We ran r²SCAN+D3(BJ) on Pt<sub>3</sub>S<sub>2</sub>Se<sub>6</sub>Sn (P3m1) and found that its E<sub>f</sub> is -0.46 eV per atom.
We ran PET-OMat-S (machine-learned potential) on AgCo (P-6m2) and found that its E<sub>f</sub> is 0.44 eV per atom.